Simulation summary

Crystal	Space group	Method	Heat of formation [eV/atom]
SrTa2NbC6	Cm	DFT (PBE)	0.1